hybrid DFT (HSE06) gives the complex formed by an O interstitial defect and a substitutional N impurity at the C site in 4H-silicon carbide (lowest-energy configuration for each charge state) (remark: not checked against measurements) a hydrostatic strain-induced shift in formation energy for charge state q = +1 at ΔV/V = -1.5%, with EF at the valence band maximum of 150 meV, a hydrostatic strain-induced shift in formation energy for charge state q = +1 at ΔV/V = +1.5%, with EF at the valence band maximum of -145 meV, a formation enthalpy change of the defect in charge state +1 with -2% equibiaxial strain in the (001) plane, Fermi energy at the valence-band edge of 663 meV, a formation enthalpy change of the defect in charge state +1 with +2% equibiaxial strain in the (001) plane, Fermi energy at the valence-band edge of -486 meV, a formation energy at -1% strain under [100] uniaxial stress relative to the unstrained crystal, charge state +1, energetically most favourable orientation, Fermi level at the valence band maximum of 38 meV and a formation energy at +1% strain under [100] uniaxial stress relative to the unstrained crystal, charge state +1, energetically most favourable orientation, Fermi level at the valence band maximum of -150 meV.